First-principles data

Task: estimate the DFT-PBEsol result for polar o-HfO$_2$ with 3.12% of the cations replaced by Si (stress-free, one quasi-random Hf31SiO64 cell, uniform polarization reversal through the tetragonal structure) (remark: the same calculation in r2SCAN+rVV10 missed its lab check; real films switch at far lower fields).
Answer: forward intrinsic coercive field (maximum-slope estimate from the switching path) 12.8 MV/cm and intrinsic switching field from the maximum slope of the energy path, backward 12.7 MV/cm

Task: estimate the PBE0-D3(BJ)//ωB97X-D3(BJ) result for the gas-phase ion-pair formation e⁻ + SnF4(NCMe) → SnF4⁻ + MeCN⁺ + e⁻ (NCMe: acetonitrile) (remark: not checked against measurements).
Answer: thermochemical threshold at 0 K 10.05 eV

Task: estimate the harmonic transition-state theory on RPBE//rev-vdW-DF2 result for surface decomposition of CH$_3$Cl* to CH$_3$* + Cl* on the Si termination of Mo$_3$Si(110).
Answer: lg(k$_{fwd}$/s⁻¹) at 200 °C 1.6, lg(k$_{fwd}$/s⁻¹) at 300 °C 3.5, lg(k$_{fwd}$/s⁻¹) at 400 °C 4.8, log10 of the backward rate constant in site⁻¹ s⁻¹ at 300 °C and unit coverages -7.8 and log₁₀ of the surface reaction probability per collision from the gas phase at 300 °C -12.9

Task: estimate the HSE06 on r²SCAN+rVV10 geometries result for an anatase cell of 16 TiO$_2$ units in which calcium replaces 1 of the titanium atoms and fluorine replaces 2 of the oxygen atoms (lowest arrangement found, stress-free) (remark: the same calculation in r2SCAN+rVV10 missed its lab check; the rutile cell can't hold a distortion that may lower it; these methods wrongly put other TiO2 phases below rutile).
Answer: total-energy difference (this phase minus rutile) -114.7 meV per formula unit

Task: estimate the CCSD(T)//ωB97X-D3(BJ) result for gaseous MeOCH2CH2OMe (name: 1,2-dimethoxyethane).
Answer: vertical ionisation energy (VIE) 10.02 eV and IE_ad 9.05 eV

Task: estimate the DFT-PBEsol result for rs-MgO ((111) film at +2% biaxial strain, space group R-3m, pseudocubic axes a ≤ b ≤ c) (remark: the same calculation in PBEsol on the r2SCAN+rVV10 structure missed its lab check).
Answer: electronic dielectric constant along a 3.22, high-frequency relative permittivity ε$_∞$ in the b direction 3.22 and cc component of the high-frequency dielectric tensor ε$_∞$ 3.22

Task: estimate the r²SCAN on r²SCAN+rVV10 geometries result for an O atom (in C6H15O3Si; bonded to C and Si, and to Al of the surface) of reacted Si(OEt)4 (split into C6H15O3Si (on Al and Ru) and C2H5O (on Al and Ru)) on bare RuAl(110) (coverage 1.00 per nm²) (remark: other products may be lower).
Answer: ground-state QTAIM charge of O -1.47 e, q$_{Bader}$(O) with the core hole (hole charge included) -0.88 e and gain in QTAIM electron population of the adsorbate due to the core hole (exaggerates the charge transfer) 0.57

Task: estimate the r²SCAN + Boltzmann transport with a constant mean free path result for TiCuSi [Pnma] (r2SCAN structure, axes b < a < c) (remark: this method missed its lab check).
Answer: apparent charge-carrier density from the modulus of the mean Hall constant at 295 K 2.24 ×10²² cm⁻³ and μ$_H$(295 K) per nm of mean free path 1.50 cm² V⁻¹ s⁻¹